Relaxed structures from a DFT study of these cases:
- P on Si's site with added H near the interface of Si4O5N2 on Si(001)
- P on Si's site near the interface of Si4O5N2 on Si(001)

They can include metastable forms and reference structures, such as a clean host or a free molecule. Learned potentials proposed many of the starting structures, and made any amorphous part.

A periodic cell (H6N22O54PSi153, charge +1), relaxed in r2SCAN:
236
Lattice="11.5491 0 0 0 11.5491 0 -0.5436 -0.5228 28.8671" pbc="T T T"
O 10.92 7.293 0.133
O 0.421 11.343 0.302
O 3.327 11.319 0.332
Si 10.326 11.41 0.493
Si 2.201 3.562 0.649
Si 9.307 3.843 0.563
O 5.173 6.023 0.594
Si 4.97 11.254 0.623
Si 4.596 7.534 0.652
Si 5.195 3.284 0.815
Si 9.485 7.444 0.985
Si 2.3 7.582 1.021
Si 1.869 11.346 1.125
Si 9.591 1.785 1.803
O 5.584 8.069 1.835
Si 5.495 5.228 2.034
Si 1.821 5.52 2.032
Si 9.587 9.569 1.955
Si 5.511 1.46 2.129
Si 1.868 1.824 2.234
Si 9.404 5.514 2.221
Si 5.57 9.66 2.281
Si 1.857 9.418 2.387
Si 7.616 1.711 3.257
Si 11.384 1.848 3.408
Si 11.43 5.546 3.426
Si 7.419 5.589 3.415
Si 7.654 9.638 3.384
Si 3.684 5.548 3.514
Si 11.374 9.44 3.51
Si 3.733 1.714 3.635
Si 3.734 9.562 3.748
Si 7.538 3.634 4.736
Si 7.538 7.594 4.7
Si 7.63 -0.082 4.811
Si 11.396 7.483 4.808
Si 11.409 11.433 4.777
Si 3.747 3.672 4.929
Si 11.416 3.688 4.86
Si 3.745 7.503 4.878
Si 3.698 11.442 5.069
Si 9.451 7.511 6.128
Si 1.787 3.664 6.24
Si 5.699 3.65 6.235
Si 9.457 3.68 6.167
Si 1.778 7.516 6.183
Si 5.691 7.538 6.189
Si 5.728 11.412 6.239
Si 9.527 11.419 6.183
Si 1.712 11.418 6.255
Si 9.472 5.613 7.538
Si 1.758 9.454 7.533
Si 9.502 9.454 7.5
Si 5.718 1.747 7.629
Si 1.774 1.761 7.621
Si 9.512 1.762 7.564
Si 1.796 5.612 7.577
Si 5.713 5.612 7.566
Si 5.682 9.457 7.564
Si 3.745 1.707 8.912
Si -0.144 5.616 8.925
Si 3.754 5.61 8.912
Si -0.141 9.457 8.902
Si 3.702 9.466 8.865
Si 7.616 9.46 8.916
Si -0.143 1.749 8.964
Si 7.647 1.738 8.997
Si 7.607 5.62 8.968
Si 3.782 3.636 10.227
Si -0.118 3.677 10.284
Si 7.666 3.691 10.32
Si -0.115 7.565 10.282
Si 3.722 7.572 10.254
Si 7.628 7.568 10.312
Si 3.7 11.338 10.288
Si 7.603 11.334 10.35
Si -0.138 11.352 10.316
Si 1.85 3.572 11.559
Si 5.704 3.628 11.59
Si 5.656 7.639 11.597
Si 5.615 11.329 11.649
Si 9.53 -0.209 11.738
Si 9.583 3.713 11.73
Si 1.807 7.525 11.656
Si 9.562 7.616 11.698
Si 1.789 11.317 11.689
Si 5.736 5.644 12.77
Si 1.931 5.489 12.856
Si 1.775 1.709 13.03
Si 5.622 1.703 12.979
Si 9.471 1.749 13.043
Si 9.714 5.712 13.039
Si 1.812 9.411 13.114
Si 5.652 9.48 13.123
Si 9.544 9.455 13.21
Si 7.641 5.783 14.076
Si 3.884 5.535 14.164
Si -0.175 1.664 14.399
Si 3.719 1.71 14.367
Si 7.512 1.7 14.371
Si 0.176 5.36 14.396
Si 3.715 9.404 14.517
Si 7.572 9.622 14.544
Si -0.043 9.404 14.604
Si 7.333 3.838 15.255
Si 7.495 7.555 15.617
Si 3.699 3.694 15.651
Si 3.672 7.309 15.696
Si 3.716 -0.149 15.81
Si 11.248 3.503 15.824
Si -0.198 -0.175 15.851
Si 7.609 -0.011 16.074
P 1.538 6.323 16.15
Si 0.109 7.954 16.535
Si 9.03 3.861 16.746
Si 5.63 4.402 16.784
Si 1.721 4.065 16.921
Si 9.448 7.127 16.862
Si 1.743 0.237 17.025
H 1.822 1.744 16.973
Si 5.701 6.742 16.955
Si 5.547 -0.021 17.301
N 9.213 5.444 17.384
Si 9.634 -0.046 17.517
O 8.295 2.772 17.796
O 0.767 8.607 17.913
O 5.284 10.13 18.175
O 6.036 3.948 18.338
N 5.611 1.357 18.421
O 2.03 3.794 18.494
O 6.173 6.947 18.51
N 9.62 7.599 18.542
O 9.383 10.204 18.465
O 10.182 1.11 18.573
Si 6.883 2.587 18.613
Si 9.537 5.945 18.972
O 3.119 8.794 19.214
Si 1.761 0.083 19.363
O 10.961 5.323 19.415
Si 1.483 8.616 19.393
Si 4.255 9.958 19.446
Si 9.256 8.952 19.499
N 3.481 -0.038 19.59
Si 4.489 1.357 19.788
N 0.974 1.623 19.928
Si 7.011 7.026 19.912
Si 1.903 3.144 20
N 7.662 8.639 20.048
Si 10.799 1.418 20.065
O 7.375 2.288 20.11
N 8.327 5.846 20.139
N 1.043 10.179 20.055
O 1.105 7.22 20.239
N 3.445 2.589 20.553
Si 0.334 5.778 20.675
O 5.204 9.618 20.723
O 7.39 -0.341 20.794
O 10.26 9.143 20.808
O 10.073 2.613 20.887
O 1.32 4.447 20.875
H 5.999 6.802 20.943
O 10.521 0.137 21.007
Si 6.807 9.716 21.056
Si 6.981 1.171 21.243
Si -0.207 10.314 21.225
N 5.298 1.19 21.344
Si 8.941 5.655 21.741
N 10.7 5.936 21.962
H 2.795 0.619 22.069
Si 3.817 1.67 22.072
Si 9.194 2.694 22.28
O 8.565 4.18 22.29
O 7.959 1.637 22.442
O 8.047 6.756 22.518
O 7.111 9.286 22.599
O 0.479 10.421 22.693
Si 7.15 7.829 23.318
O 5.587 7.367 23.381
O 3.921 2.078 23.646
O 10.14 2.44 23.553
H 1.238 4.771 23.684
Si 10.942 6.21 23.668
O 10.793 7.792 24.028
Si 0.994 10.921 24.179
H 7.041 4.415 24.314
N 0.834 5.493 24.267
O 3.204 8.104 24.341
O 2.511 -0.052 24.355
O 9.62 5.588 24.4
O 0.057 0.592 24.655
Si 4.671 7.508 24.707
Si 3.573 1.055 24.913
Si 10.468 1.689 24.947
N 7.808 7.777 24.898
N 7.088 4.982 25.15
N 0.869 9.509 25.128
Si 8.366 6.114 25.292
Si 10.893 8.78 25.32
O 4.912 0.289 25.408
O 4.564 6.035 25.412
O 9.776 9.94 25.407
Si 2.178 8.518 25.55
O 9.194 0.942 25.611
N 5.36 8.631 25.816
Si 1.333 5.558 25.931
O 10.985 2.817 25.967
Si 7.042 8.848 26.03
N 7.265 10.567 26.021
O 3.022 1.955 26.137
Si 5.722 5.156 26.17
O 1.79 7.084 26.203
Si 8.893 11.028 26.241
O 2.457 4.469 26.361
Si 5.926 -0.065 26.645
O 10.867 7.927 26.687
O 2.943 9.384 26.669
N 5.092 3.68 26.787
N 8.863 6.172 26.913
Si 3.394 3.301 27.001
N -0.004 5.268 26.98
Si 4.444 9.113 27.174
O 6.49 1.31 27.293
Si -0.399 3.635 27.342
O 6.293 6.037 27.42
Si 10.453 6.523 27.395
O 7.447 8.389 27.543
O 9.242 11.003 27.83
Si 6.077 2.761 27.922
Si 7.628 6.804 27.935
N 5.098 10.551 27.873
O 0.714 2.849 28.202
O 4.384 7.9 28.225
O 9.883 3.621 28.311
O 7.43 3.447 28.486
H 1.224 7.299 28.537
N 3.19 2.999 28.72

A periodic cell (H6N22O54PSi153, charge -1), relaxed in r2SCAN:
236
Lattice="11.5491 0 0 0 11.5491 0 -0.5436 -0.5228 28.8671" pbc="T T T"
O 10.918 7.298 0.13
O 0.411 11.346 0.301
O 3.319 11.319 0.33
Si 10.315 11.413 0.501
Si 2.201 3.563 0.648
Si 9.308 3.845 0.568
O 5.168 6.024 0.596
Si 4.963 11.254 0.627
Si 4.592 7.535 0.653
Si 5.195 3.287 0.819
Si 9.482 7.447 0.987
Si 2.293 7.58 1.023
Si 1.86 11.347 1.126
Si 9.581 1.787 1.812
O 5.584 8.074 1.828
Si 5.488 5.231 2.041
Si 1.815 5.518 2.035
Si 9.573 9.571 1.964
Si 5.502 1.462 2.131
Si 1.857 1.827 2.232
Si 9.396 5.517 2.225
Si 5.559 9.662 2.287
Si 1.841 9.418 2.384
Si 7.603 1.714 3.269
Si 11.376 1.849 3.415
Si 11.421 5.546 3.434
Si 7.411 5.593 3.425
Si 7.639 9.643 3.399
Si 3.675 5.547 3.519
Si 11.362 9.441 3.517
Si 3.718 1.716 3.636
Si 3.716 9.556 3.744
Si 7.524 7.597 4.715
Si 7.609 -0.075 4.83
Si 7.524 3.637 4.75
Si 11.384 7.485 4.818
Si 11.393 11.435 4.787
Si 3.732 3.67 4.935
Si 11.405 3.688 4.87
Si 3.729 7.503 4.884
Si 3.674 11.437 5.06
Si 9.439 7.513 6.143
Si 5.678 3.651 6.247
Si 9.445 3.68 6.182
Si 1.765 7.517 6.195
Si 5.67 7.542 6.201
Si 5.687 11.415 6.244
Si 9.512 11.425 6.199
Si 1.775 3.665 6.253
Si 1.699 11.418 6.262
Si 1.745 9.456 7.545
Si 9.488 9.458 7.515
Si 5.668 1.744 7.64
Si 1.759 1.759 7.631
Si 9.497 1.765 7.588
Si 1.778 5.614 7.593
Si 5.684 5.614 7.577
Si 9.457 5.615 7.554
Si 5.655 9.466 7.574
Si -0.159 5.619 8.946
Si 3.729 5.62 8.938
Si -0.151 9.459 8.918
Si 3.681 9.475 8.889
Si 7.591 9.459 8.92
Si 3.706 1.738 8.96
Si 7.598 1.714 8.984
Si -0.145 1.756 8.984
Si 7.577 5.613 8.969
Si -0.134 3.68 10.311
Si 3.703 3.673 10.298
Si 7.594 3.657 10.285
Si -0.13 7.571 10.303
Si 3.692 7.581 10.283
Si 7.598 7.567 10.307
Si -0.128 11.355 10.333
Si 3.693 11.351 10.314
Si 7.604 11.325 10.367
Si 5.66 3.64 11.605
Si 5.636 7.631 11.611
Si 1.794 -0.201 11.727
Si 1.783 3.689 11.689
Si 9.496 3.653 11.652
Si 1.785 7.538 11.7
Si 9.522 7.573 11.683
Si 5.618 11.319 11.67
Si 9.545 11.318 11.756
Si 5.632 5.647 12.809
Si 9.63 5.603 12.925
Si 5.628 1.703 12.982
Si 9.494 1.741 13.045
Si 1.767 1.752 13.061
Si 1.723 5.604 13.065
Si 1.822 9.433 13.141
Si 9.576 9.413 13.204
Si 5.657 9.465 13.15
Si 7.605 5.756 14.016
Si 3.781 5.587 14.226
Si 3.736 1.731 14.373
Si 7.53 1.694 14.363
Si -0.163 1.756 14.448
Si -0.172 5.746 14.506
Si 7.61 9.598 14.538
Si -0.023 9.341 14.629
Si 3.731 9.385 14.567
Si 7.406 3.83 15.25
Si 7.683 7.518 15.582
Si 3.758 3.708 15.653
Si -0.179 -0.176 15.82
Si 3.73 -0.136 15.807
Si -0.226 3.694 15.779
Si 3.818 7.311 15.819
Si 7.636 -0.021 16.06
Si 0.304 7.756 16.433
Si 9.119 3.865 16.735
Si 5.709 4.424 16.758
Si 9.649 7.117 16.835
H 1.823 1.745 16.94
Si 1.837 4.204 16.9
Si 5.88 6.77 16.906
Si 1.747 0.25 17.008
P 2.086 6.473 17.064
Si 5.572 -0.009 17.285
N 9.229 5.451 17.381
Si 9.674 -0.05 17.503
O 8.339 2.777 17.782
O 0.735 8.729 17.842
O 5.314 10.151 18.176
O 6.08 3.963 18.328
N 5.646 1.371 18.414
O 2.06 3.688 18.452
O 6.233 6.964 18.5
N 9.639 7.597 18.54
O 9.387 10.22 18.471
O 10.208 1.101 18.579
Si 6.926 2.602 18.59
Si 9.532 5.953 18.957
O 3.133 8.826 19.204
Si 1.777 0.091 19.34
Si 1.481 8.627 19.295
O 10.948 5.313 19.421
Si 4.27 9.976 19.432
Si 9.291 8.952 19.479
N 3.502 -0.017 19.583
Si 4.513 1.375 19.768
N 0.995 1.62 19.948
Si 7.042 7.045 19.899
Si 1.92 3.145 19.97
N 1.063 10.19 20.032
Si 10.825 1.413 20.063
O 7.406 2.297 20.098
N 8.336 5.851 20.145
N 7.698 8.649 20.058
O 1.079 7.262 20.222
N 3.462 2.599 20.557
Si 0.353 5.803 20.634
O 5.224 9.635 20.715
O 7.416 -0.332 20.805
O 1.348 4.474 20.835
O 10.279 9.152 20.807
O 10.094 2.612 20.888
H 6.026 6.83 20.933
O 10.545 0.144 21.027
Si 6.828 9.724 21.043
Si 7.001 1.184 21.227
Si -0.177 10.315 21.198
N 5.322 1.205 21.335
Si 8.964 5.66 21.727
N 10.721 5.942 21.956
H 2.826 0.61 22.07
Si 3.835 1.674 22.051
Si 9.212 2.697 22.267
O 8.595 4.189 22.299
O 7.968 1.652 22.439
O 8.071 6.742 22.543
O 7.114 9.286 22.598
O 0.502 10.413 22.685
Si 7.162 7.828 23.304
O 5.598 7.361 23.384
O 3.933 2.078 23.637
O 10.147 2.437 23.555
H 1.349 4.9 23.636
Si 10.952 6.214 23.652
O 10.789 7.798 24.024
Si 1.001 10.917 24.162
H 7.052 4.426 24.306
N 0.842 5.501 24.272
O 3.208 8.096 24.344
O 2.515 -0.051 24.36
O 9.648 5.591 24.422
O 0.06 0.581 24.66
Si 4.68 7.506 24.704
Si 3.579 1.062 24.898
Si 10.473 1.683 24.939
N 7.81 7.78 24.896
N 7.1 4.982 25.149
N 0.874 9.508 25.126
Si 8.377 6.121 25.284
Si 10.898 8.78 25.313
O 4.913 0.292 25.41
O 4.573 6.033 25.411
O 9.779 9.937 25.419
Si 2.181 8.516 25.55
O 9.198 0.939 25.612
N 5.362 8.631 25.817
Si 1.337 5.562 25.93
O 10.981 2.807 25.973
Si 7.044 8.848 26.024
N 7.264 10.568 26.023
O 3.03 1.962 26.128
Si 5.733 5.155 26.167
O 1.804 7.085 26.218
Si 8.894 11.029 26.243
O 2.463 4.475 26.365
Si 5.923 -0.066 26.646
O 10.875 7.926 26.683
O 2.947 9.387 26.665
N 5.098 3.681 26.788
N 8.864 6.178 26.912
Si 3.398 3.303 26.999
N -0.004 5.268 26.975
Si 4.445 9.112 27.174
O 6.487 1.308 27.299
Si -0.399 3.635 27.339
O 6.297 6.035 27.421
Si 10.454 6.525 27.391
O 7.446 8.391 27.54
O 9.233 11.008 27.835
Si 6.078 2.762 27.926
Si 7.631 6.806 27.934
N 5.096 10.55 27.875
O 0.72 2.853 28.196
O 4.379 7.895 28.22
O 9.89 3.625 28.32
O 7.437 3.445 28.48
H 1.225 7.288 28.535
N 3.192 3 28.718

A periodic cell (H6N22O54PSi153, net moment 1 μB), relaxed in r2SCAN:
236
Lattice="11.5491 0 0 0 11.5491 0 -0.5436 -0.5228 28.8671" pbc="T T T"
O 10.917 7.299 0.133
O 0.411 11.347 0.301
O 3.32 11.321 0.33
Si 10.315 11.415 0.497
Si 2.202 3.562 0.646
Si 9.306 3.846 0.568
O 5.17 6.024 0.596
Si 4.963 11.255 0.624
Si 4.593 7.536 0.652
Si 5.198 3.288 0.817
Si 9.48 7.447 0.986
Si 2.294 7.581 1.02
Si 1.861 11.348 1.123
Si 9.581 1.788 1.81
O 5.581 8.074 1.833
Si 5.49 5.231 2.038
Si 1.815 5.519 2.031
Si 9.573 9.573 1.96
Si 5.503 1.462 2.13
Si 1.858 1.827 2.23
Si 9.395 5.519 2.225
Si 5.56 9.663 2.285
Si 1.843 9.418 2.381
Si 7.604 1.715 3.265
Si 11.376 1.851 3.412
Si 11.422 5.548 3.429
Si 7.411 5.595 3.424
Si 7.64 9.645 3.396
Si 3.675 5.549 3.516
Si 11.363 9.443 3.512
Si 3.72 1.718 3.633
Si 3.717 9.559 3.742
Si 7.525 3.638 4.746
Si 7.524 7.6 4.711
Si 7.61 -0.073 4.827
Si 11.385 7.486 4.812
Si 11.395 11.436 4.781
Si 3.734 3.673 4.931
Si 11.406 3.69 4.866
Si 3.73 7.505 4.879
Si 3.675 11.441 5.059
Si 9.44 7.516 6.136
Si 1.776 3.667 6.247
Si 5.68 3.654 6.242
Si 9.446 3.682 6.176
Si 1.766 7.519 6.189
Si 5.671 7.544 6.196
Si 5.69 11.418 6.242
Si 9.514 11.426 6.193
Si 1.699 11.421 6.258
Si 9.457 5.617 7.546
Si 1.746 9.458 7.539
Si 9.489 9.46 7.509
Si 5.672 1.749 7.637
Si 1.76 1.762 7.626
Si 9.499 1.767 7.581
Si 1.78 5.616 7.586
Si 5.687 5.617 7.571
Si 5.657 9.467 7.569
Si -0.158 5.622 8.936
Si 3.731 5.622 8.931
Si -0.15 9.464 8.911
Si 3.682 9.477 8.881
Si 7.593 9.462 8.914
Si 3.708 1.736 8.953
Si 7.605 1.715 8.98
Si -0.144 1.757 8.978
Si 7.581 5.617 8.963
Si -0.133 3.686 10.302
Si 3.711 3.674 10.287
Si 7.595 3.662 10.278
Si -0.128 7.574 10.292
Si 3.698 7.583 10.275
Si 7.599 7.57 10.302
Si -0.128 11.357 10.328
Si 3.696 11.351 10.307
Si 7.604 11.326 10.361
Si 5.663 3.635 11.599
Si 9.502 3.644 11.648
Si 5.638 7.636 11.607
Si 1.796 -0.199 11.716
Si 1.786 3.674 11.672
Si 1.786 7.553 11.687
Si 9.528 7.595 11.674
Si 5.619 11.32 11.664
Si 9.545 11.318 11.749
Si 5.636 5.644 12.792
Si 9.582 5.619 12.903
Si 5.625 1.702 12.977
Si 9.483 1.734 13.043
Si 1.776 5.609 13.033
Si 1.77 1.748 13.057
Si 1.835 9.438 13.135
Si 5.664 9.469 13.145
Si 9.577 9.421 13.209
Si 7.583 5.754 14.033
Si 3.804 5.581 14.227
Si -0.168 1.717 14.43
Si 3.734 1.728 14.372
Si 7.522 1.686 14.362
Si -0.158 5.507 14.396
Si 7.611 9.604 14.541
Si -0.007 9.358 14.623
Si 3.739 9.398 14.56
Si 7.392 3.82 15.25
Si 7.657 7.523 15.585
Si 3.757 3.703 15.655
Si -0.178 -0.182 15.833
Si 3.73 -0.132 15.812
Si -0.241 3.605 15.828
Si 3.826 7.324 15.802
Si 7.633 -0.02 16.065
Si 0.311 7.827 16.502
Si 9.093 3.84 16.747
Si 5.703 4.418 16.769
Si 9.616 7.076 16.822
H 1.813 1.742 16.946
Si 1.828 4.175 16.905
P 2.033 6.459 16.924
Si 5.868 6.763 16.922
Si 1.75 0.246 17.02
Si 5.569 -0.012 17.291
N 9.233 5.426 17.386
Si 9.668 -0.048 17.504
O 8.324 2.756 17.787
O 0.713 8.735 17.886
O 5.308 10.141 18.166
O 6.076 3.956 18.334
N 5.639 1.364 18.419
O 2.059 3.705 18.462
O 6.231 6.954 18.508
N 9.651 7.592 18.51
O 9.394 10.212 18.457
O 10.212 1.103 18.571
Si 6.913 2.591 18.604
Si 9.547 5.948 18.96
O 3.129 8.817 19.193
Si 1.485 8.633 19.339
Si 1.781 0.089 19.357
O 10.967 5.319 19.416
Si 4.273 9.966 19.431
Si 9.296 8.945 19.467
N 3.505 -0.027 19.584
Si 4.512 1.366 19.78
N 0.995 1.618 19.947
Si 7.048 7.039 19.907
Si 1.923 3.141 19.981
N 7.704 8.644 20.044
Si 10.822 1.411 20.063
O 7.399 2.295 20.107
N 8.352 5.856 20.143
N 1.073 10.19 20.057
O 1.095 7.251 20.223
N 3.464 2.591 20.558
Si 0.358 5.795 20.649
O 5.231 9.62 20.704
O 7.414 -0.336 20.794
O 1.351 4.467 20.843
O 10.29 9.139 20.787
O 10.092 2.609 20.885
H 6.032 6.824 20.939
O 10.534 0.134 21.012
Si 6.835 9.718 21.038
Si 7.001 1.176 21.236
Si -0.184 10.312 21.21
N 5.32 1.194 21.342
Si 8.969 5.659 21.734
N 10.726 5.94 21.959
H 2.824 0.608 22.069
Si 3.835 1.669 22.062
Si 9.213 2.694 22.271
O 8.593 4.185 22.29
O 7.974 1.644 22.441
O 8.069 6.746 22.531
O 7.123 9.282 22.588
O 0.484 10.418 22.694
Si 7.163 7.827 23.306
O 5.598 7.366 23.38
O 3.931 2.077 23.642
O 10.152 2.438 23.553
H 1.31 4.844 23.659
Si 10.956 6.213 23.66
O 10.796 7.796 24.027
Si 0.997 10.921 24.172
H 7.051 4.42 24.308
N 0.845 5.499 24.273
O 3.208 8.099 24.342
O 2.514 -0.05 24.356
O 9.641 5.59 24.41
O 0.062 0.588 24.666
Si 4.68 7.507 24.702
Si 3.577 1.059 24.905
Si 10.472 1.687 24.944
N 7.813 7.779 24.895
N 7.099 4.981 25.148
N 0.874 9.509 25.13
Si 8.377 6.118 25.285
Si 10.898 8.781 25.317
O 4.912 0.289 25.411
O 4.573 6.032 25.406
O 9.779 9.938 25.415
Si 2.183 8.518 25.549
O 9.195 0.941 25.608
N 5.364 8.629 25.816
Si 1.339 5.562 25.934
O 10.975 2.815 25.974
Si 7.046 8.847 26.024
N 7.265 10.567 26.02
O 3.027 1.96 26.132
Si 5.731 5.155 26.165
O 1.802 7.087 26.214
Si 8.893 11.03 26.241
O 2.464 4.475 26.366
Si 5.925 -0.066 26.646
O 10.873 7.927 26.686
O 2.949 9.387 26.665
N 5.098 3.68 26.786
N 8.866 6.174 26.911
Si 3.399 3.302 27
N -0.001 5.27 26.98
Si 4.447 9.111 27.173
O 6.488 1.308 27.297
Si -0.398 3.637 27.343
O 6.296 6.036 27.418
Si 10.455 6.526 27.395
O 7.45 8.39 27.539
O 9.234 11.009 27.832
Si 6.081 2.762 27.922
Si 7.63 6.805 27.932
N 5.099 10.549 27.875
O 0.722 2.851 28.194
O 4.381 7.897 28.222
O 9.895 3.629 28.329
O 7.439 3.446 28.477
H 1.223 7.292 28.533
N 3.193 3 28.72

A periodic cell (H6N22O54PSi153, net moment 1 μB), relaxed in r2SCAN:
236
Lattice="11.5491 0 0 0 11.5491 0 -0.5436 -0.5228 28.8671" pbc="T T T"
O 10.919 7.293 0.156
O 0.402 11.342 0.298
O 3.311 11.317 0.324
Si 10.307 11.414 0.497
Si 2.202 3.553 0.646
Si 9.306 3.841 0.568
O 5.159 6.02 0.591
Si 4.954 11.249 0.624
Si 4.58 7.53 0.651
Si 5.202 3.28 0.82
Si 9.476 7.442 1
Si 2.28 7.579 1.014
Si 1.852 11.343 1.119
Si 9.567 1.783 1.809
O 5.562 8.067 1.836
Si 5.478 5.229 2.036
Si 1.799 5.516 2.021
Si 9.558 9.573 1.959
Si 5.491 1.454 2.132
Si 1.843 1.821 2.228
Si 9.383 5.511 2.228
Si 5.541 9.658 2.286
Si 1.824 9.414 2.377
Si 7.589 1.711 3.263
Si 11.359 1.848 3.41
Si 11.408 5.546 3.427
Si 7.395 5.594 3.419
Si 7.622 9.642 3.391
Si 3.655 5.548 3.506
Si 11.344 9.444 3.512
Si 3.701 1.714 3.629
Si 3.695 9.556 3.739
Si 7.501 3.637 4.737
Si 7.502 7.598 4.707
Si 7.588 -0.077 4.821
Si 11.36 7.485 4.811
Si 11.368 11.436 4.783
Si 3.704 3.673 4.919
Si 11.381 3.69 4.862
Si 3.703 7.501 4.874
Si 3.647 11.438 5.053
Si 9.412 7.516 6.137
Si 1.749 3.668 6.24
Si 5.649 3.655 6.223
Si 9.417 3.684 6.169
Si 1.739 7.52 6.187
Si 5.644 7.541 6.187
Si 5.663 11.413 6.226
Si 9.483 11.428 6.195
Si 1.671 11.422 6.255
Si 9.421 5.614 7.545
Si 1.711 9.46 7.537
Si 9.45 9.46 7.51
Si 5.634 1.75 7.606
Si 1.726 1.766 7.619
Si 9.457 1.774 7.578
Si 1.748 5.614 7.58
Si 5.653 5.612 7.557
Si 5.62 9.466 7.555
Si 3.683 1.736 8.929
Si 3.7 5.617 8.92
Si 11.357 5.616 8.93
Si 3.65 9.479 8.874
Si 7.544 9.467 8.91
Si 11.361 9.467 8.908
Si 7.545 1.735 8.963
Si 11.366 1.763 8.967
Si 7.537 5.613 8.957
Si -0.174 -0.181 10.32
Si -0.173 3.682 10.301
Si 3.689 3.662 10.266
Si 7.531 3.667 10.288
Si -0.17 7.57 10.28
Si 3.662 7.58 10.259
Si 7.535 7.566 10.29
Si 3.66 11.361 10.29
Si 7.531 11.352 10.334
Si 1.773 3.64 11.639
Si 9.445 3.638 11.635
Si 5.603 3.667 11.632
Si 5.583 7.641 11.616
Si 9.468 7.59 11.64
Si 1.763 -0.19 11.695
Si 5.564 -0.196 11.669
Si 9.464 -0.188 11.703
Si 1.75 7.538 11.664
Si 9.491 5.611 12.871
Si 5.539 5.678 12.853
Si 5.571 1.73 13.005
Si 1.759 5.563 12.973
Si 1.747 1.738 13.065
Si 9.442 1.742 13.056
Si 1.799 9.441 13.088
Si 5.602 9.491 13.136
Si 9.461 9.459 13.111
Si 7.513 5.771 14.051
Si -0.193 5.419 14.282
Si 3.69 5.632 14.319
Si -0.191 1.681 14.441
Si 7.479 1.714 14.381
Si 3.691 1.772 14.421
Si -0.129 9.379 14.448
Si 7.549 9.612 14.528
Si 3.684 9.425 14.558
Si 7.322 3.851 15.283
Si -0.087 7.314 15.6
Si 7.495 7.54 15.604
Si 3.649 3.752 15.736
Si -0.181 -0.254 15.826
Si 3.733 -0.121 15.827
Si -0.286 3.581 15.836
Si 3.649 7.411 15.895
Si 7.622 -0.019 16.062
Si 9.054 3.854 16.746
Si 5.628 4.435 16.807
Si 9.466 7.087 16.793
Si 1.748 0.186 17.029
H 1.736 1.686 17.007
Si 1.715 4.31 16.977
Si 5.736 6.786 16.978
P 1.668 6.878 17.022
Si 5.582 -0.041 17.316
N 9.247 5.427 17.41
Si 9.678 -0.045 17.485
O 8.305 2.752 17.782
O 1.323 8.201 18.055
O 5.362 10.118 18.224
N 5.653 1.349 18.429
O 6.049 3.955 18.356
N 9.753 7.624 18.437
O 10.237 1.117 18.535
O 1.98 3.767 18.513
O 6.26 6.972 18.526
O 9.456 10.231 18.469
Si 6.905 2.598 18.611
Si 9.657 5.989 18.949
Si 1.837 -0.004 19.36
O 11.079 5.394 19.443
Si 9.371 8.938 19.437
O 3.387 8.694 19.548
N 3.554 -0.078 19.616
Si 1.763 8.468 19.603
Si 4.412 9.957 19.556
Si 4.538 1.341 19.789
N 1.038 1.54 19.934
Si 7.112 7.064 19.906
Si 10.861 1.357 20.034
Si 1.927 3.086 19.996
N 7.783 8.665 20.031
O 7.406 2.321 20.115
N 8.451 5.915 20.133
N 1.168 10.059 20.064
N 3.484 2.559 20.549
O 1.298 7.136 20.501
O 7.541 -0.296 20.818
Si 0.425 5.726 20.76
O 10.362 9.061 20.771
O 5.391 9.711 20.821
O 10.598 0.043 20.933
O 10.135 2.538 20.885
O 1.339 4.346 20.938
H 6.119 6.844 20.956
Si 6.996 9.751 21.08
Si 7.04 1.195 21.245
Si -0.118 10.235 21.192
N 5.357 1.182 21.347
Si 9.012 5.66 21.733
N 10.756 5.901 22.006
H 2.865 0.579 22.076
Si 3.867 1.648 22.066
O 8.631 4.174 22.245
Si 9.253 2.686 22.264
O 7.995 1.667 22.461
O 8.105 6.717 22.557
O 7.302 9.287 22.615
O 0.524 10.393 22.683
Si 7.23 7.829 23.325
O 5.645 7.43 23.371
O 3.951 2.066 23.643
O 10.187 2.446 23.551
H 1.269 4.75 23.718
Si 10.97 6.182 23.701
O 10.811 7.766 24.059
Si 1.013 10.906 24.169
H 7.079 4.393 24.326
N 0.866 5.475 24.297
O 3.233 8.099 24.336
O 2.526 -0.057 24.359
O 9.656 5.556 24.445
O 0.07 0.573 24.648
Si 4.711 7.517 24.69
Si 3.59 1.051 24.908
Si 10.49 1.681 24.94
N 7.841 7.76 24.923
N 0.886 9.498 25.129
N 7.117 4.961 25.161
Si 8.393 6.095 25.311
Si 10.912 8.768 25.338
O 4.922 0.281 25.415
O 4.604 6.031 25.373
O 9.795 9.928 25.425
Si 2.202 8.511 25.543
O 9.209 0.933 25.594
N 5.383 8.623 25.825
O 10.991 2.805 25.974
Si 1.354 5.556 25.955
Si 7.064 8.838 26.04
N 7.277 10.559 26.024
O 3.036 1.958 26.129
Si 5.741 5.149 26.162
O 1.814 7.084 26.211
Si 8.905 11.027 26.238
O 2.482 4.476 26.385
Si 5.935 -0.075 26.651
O 10.884 7.923 26.712
O 2.964 9.385 26.657
N 5.104 3.677 26.789
N 8.877 6.16 26.937
Si 3.409 3.294 27.008
N 0.011 5.264 27.001
Si 4.458 9.105 27.175
O 6.496 1.303 27.299
Si -0.39 3.627 27.347
O 6.3 6.037 27.413
Si 10.465 6.518 27.419
O 7.46 8.384 27.556
O 9.235 11.02 27.83
Si 6.086 2.757 27.924
Si 7.633 6.796 27.945
N 5.105 10.543 27.88
O 0.732 2.834 28.188
O 4.379 7.89 28.221
O 9.903 3.609 28.333
O 7.443 3.448 28.47
H 1.217 7.3 28.526
N 3.197 2.988 28.724
